Simulation summary

HSE06+D3 run on γ-InSe, +2.4% biaxial strain in the (10-10) plane finished: lattice parameter along the a axis = 4.026 Å, cell parameter along the c axis = 26.31 Å, crystal density = 5.145 g/cc, nearest-neighbor distance averaged over all atoms = 2.639 Å, shortest center-to-vertex distance in the Se coordination polyhedron = 2.639 Å, longest center-to-vertex distance in the Se coordination polyhedron = 2.655 Å [expt.: unstrained InSe (rhombohedral, R3m): a = 4.015 Å, density = 5.59 g/cm³]
rVV10 run on TiVMn₂S₈ in #2, P-1 order with 67% unlike pairs finished: atomic volume = 18 A^3/atom
r2SCAN+SOC run on KLuTe₂ in #194 finished: average electron effective mass = 0.47 m_0
PET-OMat-S (machine-learned potential) run on LiZnAs in #186 finished: atomic volume = 17 A^3/atom
r2SCAN meta-GGA run on ordered HfTe₀.₂₅Se₀.₇₅ in #5, -1.6% biaxial strain in the (010) plane finished: energy relative to the unstrained structure = 8.049 meV/atom, direction-averaged in-plane stress σip (positive for tension) = -4.032 GPa
DFT-LDA run on Ca₆VSO₇ in #216 finished: spin polarisation in the vicinity of the Fermi level = 95.33 %, largest local magnetic moment (spin contribution) = 0.792 Bohr magnetons
DFT (PBEsol) run on Ta₂W₄Mo in #166 finished: density of states within about 0.2 eV of the Fermi energy = 0.395 states/eV per atom
PET-OMat-S (machine-learned potential) run on HfCrNi₆ in #25 finished: θD from the mean sound velocity = 407.9 K
DFT (PBEsol) run on HfPd₈ in #139 (remark: without LO-TO splitting) finished: highest Γ-point phonon frequency = 205 cm-1
DFT (PBEsol) run on RhCoInAl in #216 finished: crystal density = 9.016 g/cc, nearest-neighbor distance averaged over all atoms = 2.629 Å, lattice parameter along the a axis = 6.070 Å, average nearest-neighbor distance at the 8-coordinate In site = 2.629 Å
HSE06 hybrid DFT run on AuNi₂Sn₃ in #194 finished: density of states within about 0.4 eV of the Fermi energy = 0.327 states/eV per atom
revM11 run on PdPbS₂Te in #12 finished: theoretical band gap = 4.7 eV
PET-MAD-S 1.6 (machine-learned potential) run on Ba₂Cu₂BiAs in #187, P-6m2 order with 50% unlike pairs finished: formation enthalpy = -0.8 eV/atom
TASK run on Sr₄Zr₃O₁₀ in #139 finished: median energy of optical excitations = 10.19 eV
rVV10 run on C₄H₆N₆S₃ in #15 finished: minimum optical phonon frequency ω_min at the Γ point (imaginary modes negative) = 43.34 cm-1
r2SCAN+D3(BJ) run on C₂₄H₁₆S₂ in #14, at 1.5 GPa finished: average electron effective mass = 1.99 m_0